Computed values

Formula & Space group & Functional & Mean atomic volume [A^3/atom] \\
\hline
SmNi4Sb2 & I4/mcm & r2SCAN & 16 \\
rhombohedral Bi2SnBr2 & R-3m & HSE06+D3 & 34 \\
tetragonal GaSnBi & I4mm & r2SCAN+rVV10 & 25 \\
orthorhombic Be11PtSe12 & Fdd2 & r2SCAN & 24 \\
monoclinic RbTlIn6Ga4O16 & P2/m & r2SCAN & 13 \\
trigonal Ba3Ge5Si & P31m & r2SCAN+rVV10 & 27 \\
WRu & C2/m & r2SCAN & 15 \\
rhombohedral CuBi2Sb2 & R-3m & r2SCAN+D4 & 28 \\